First-principles data

Formula & System & Functional & Remark & Result \\
\hline
wet-etch step in which aqueous Cl⁻ breaks the Ti-N bond of Ti(OH)$_{3}$-NHTi(OH)$_{3}$ (a surface cluster model of surface-oxidized titanium nitride) & 3 additional explicit H₂O, etchant at 1 mol L⁻¹, path starting with binding of the new group at the metal center & ωB97M-V/SMD//B3LYP-D4 & this method missed its lab check; the change with temperature is unreliable; a lower path may exist; the metal has fewer neighbors than in many solids, so may react far more easily than its film; the metal may hold too few waters; ωB97M-V's barriers on metals are below measured ones; forms with a further bridge, which can be much lower, were left out & activation free energy at 80 °C (largest rise from the reactants or any earlier minimum) 114.5 kJ/mol; log10 of the reaction rate per bond in 1/s from the Eyring equation at 80 °C with 1 M etchant -4.1 \\
monoclinic ZrO$_{2}$ & osmium incorporated on the zirconium sublattice, total spin moment of 1 μB in the -3 charge state and 0 μB in the -4 charge state, with a metastable structure in the -3 charge state & DD-r2SCAN & one charge is never the lowest (negative U) & (3-/4-) CTL above the VBM 4.59 eV; (3-/4-) CTL below the CBM 1.42 eV \\